Q: What does PBEsol (partly with r2SCAN force constants) + T-matrix and Boltzmann transport give for Rh on Ga's site in beta-Ga2O3 in C2/m (octahedral Ga site, neutral, 1e20 defects/cm³) (remark: the same calculation in r2SCAN missed its lab check; the longest shear waves are probably too slow)?
A: The ⟨τ_ph-def⁻¹⟩ at 1 THz (IFC perturbation only) is 0.10 ns⁻¹.